Formula; System; Functional; Remark; Result
Mg-Hf co-doped wurtzite AlN with 8.33% Mg and 8.33% Hf on the cation sites; (0001) layer biaxially strained by +1%, one Al₄₀Mg₄Hf₄N₄₈ quasirandom cell, no configurational averaging; r2SCAN+rVV10; -; "average volume per cation 22.03 Å3; lattice constant ratio (c/a) 1.548; mean u parameter 0.3900; in-plane film stress, averaged over the two in-plane directions (tensile > 0) 3.9 GPa"
polar Pca2₁ phase of ZrO₂ with 3.12 cat.% Ge; unstressed, a single quasi-random Zr₃₁GeO₆₄ supercell, uniform P reversal in which polar and spacer layers trade places; r2SCAN+rVV10; -; "transition-state volume per cation 33.92 Å3; computed electronic band gap (at the transition state) 4.61 eV"
lanthanum–scandium co-doped tetragonal Hf₀.₅Zr₀.₅O₂ (P42/nmc), on 3.12% and 3.12% of cation sites respectively, with 1.56% of O sites vacant as compensation; cell and ions relaxed to zero stress, single Hf₁₅Zr₁₅LaScO₆₃ SQS cell; r2SCAN+rVV10; the tetragonal cell is distorted, and is tetragonal only on average; average volume per cation 33.67 Å3
Ca-Zr co-doped wurtzite GaN with 4.17% Ca and 4.17% Zr on the cation sites; cell and ions relaxed to zero stress, single Ga₄₄Ca₂Zr₂N₄₈ SQS cell; r2SCAN+rVV10; -; "average volume per cation 23.37 Å3; lattice constant ratio (c/a) 1.616; mean u parameter 0.3787"
In-doped layered hexagonal GaN (33.3% of cation sites, layers held flat); pinned to the wurtzite polymorph's (0001) surface mesh, biaxial in-plane strain of -1%, cation disorder from a single Ga₃₂In₁₆N₄₈ SQS; r2SCAN+rVV10; -; "average volume per cation 25.06 Å3; lattice constant ratio (c/a) 1.666; in-plane film stress, averaged over the two in-plane directions (tensile > 0) -18.9 GPa"
La-substituted wurtzite GaN (16.7% cation-site substitution); (0001)-oriented film at +1% biaxial strain, single Ga₄₀La₈N₄₈ special quasirandom structure, lowest unconstrained polarization-switching path found for 48 formula units; r2SCAN+rVV10; -; "transition-state volume per cation 26.27 Å3; lattice parameter ratio c/a of the transition-state structure 1.619; computed electronic band gap (at the transition state) 1.53 eV"
HfO₂:Ca (Pca2₁, 3.12% cation-site substitution, 1.56% of O sites vacant for charge balance); ε = -1% (biaxial), (111) film, Hf₃₁CaO₆₃ SQS supercell, uniform P reversal, oxygen moving across the cation planes via a Pbcm structure; r2SCAN+rVV10; -; "transition-state volume per cation 32.33 Å3; computed electronic band gap (at the transition state) 3.79 eV"
columnar-ordered Mg-substituted wurtzite ZnO (Mg on 25% of cation sites, filled columns parallel to the c axis); unstressed, Zn₃₆Mg₁₂O₄₈ simulation cell, collective (uniform) polarization switching through a layered hexagonal intermediate structure; r2SCAN+rVV10; -; "transition-state volume per cation 22.52 Å3; lattice parameter ratio c/a of the transition-state structure 1.325; computed electronic band gap (at the transition state) 1.88 eV"
orthorhombic Pca2₁ HfO₂; (111) layer, 0% biaxial strain, lowest polarization-inversion path found with no constraint on the path, 32 formula units; r2SCAN+rVV10; -; "transition-state volume per cation 33.01 Å3; computed electronic band gap (at the transition state) 5.01 eV"
antipolar orthorhombic (Pbca) Hf₀.₅Zr₀.₅O₂ doped with 6.25 cat.% Ce; -3% biaxial strain relative to the polar phase's (111) plane, lowest-energy orientation for this phase, one Hf₁₅Zr₁₅Ce₂O₆₄ SQS cell; r2SCAN+rVV10; -; "average volume per cation 32.64 Å3; in-plane film stress, averaged over the two in-plane directions (tensile > 0) -12.9 GPa"
zincblende GaN with 16.7% Lu cation substitution; cell and ions relaxed to zero stress, single Ga₄₀Lu₈N₄₈ SQS cell; r2SCAN+rVV10; -; average volume per cation 24.17 Å3
Cd-doped layered hexagonal ZnO (8.33% of cation sites, layers held flat); cell and ions relaxed to zero stress, single Zn₄₄Cd₄O₄₈ SQS cell; r2SCAN+rVV10; -; "average volume per cation 23.03 Å3; lattice constant ratio (c/a) 1.301"
tetragonal HfO₂:Ce (P42/nmc, Ce at 6.25% of cations); -3% biaxial strain relative to the polar phase's (001) plane, lowest-energy orientation for this phase, one Hf₃₀Ce₂O₆₄ SQS cell; r2SCAN+rVV10; -; "average volume per cation 32.70 Å3; in-plane film stress, averaged over the two in-plane directions (tensile > 0) -9.4 GPa"
antipolar orthorhombic (Pbca) Hf₀.₅Zr₀.₅O₂ doped with 6.25 cat.% Si; cell and ions relaxed to zero stress, single Hf₁₅Zr₁₅Si₂O₆₄ SQS cell; r2SCAN+rVV10; -; average volume per cation 32.86 Å3
wurtzite AlN with Mg on 8.33% of the cation sites and Zr on 8.33% of the cation sites; (0001) film at -3% biaxial strain, one quasi-random Al40Mg4Zr4N48 cell; r2SCAN+rVV10; -; "average volume per cation 20.98 Å3; lattice constant ratio (c/a) 1.660; mean u parameter 0.3762; in-plane film stress, averaged over the two in-plane directions (tensile > 0) -13.7 GPa"
polar orthorhombic (Pca21) HfO2 with Al on 12.5% of the cation sites and compensating vacancies on 3.12% of the O sites; stress-free, one quasi-random Hf28Al4O62 cell, lowest unconstrained path found for polarization reversal in 32 formula units; r2SCAN+rVV10; a more distorted form of the stress-free polar phase is lower; "transition-state volume per cation 32.32 Å3; computed electronic band gap (at the transition state) 3.89 eV"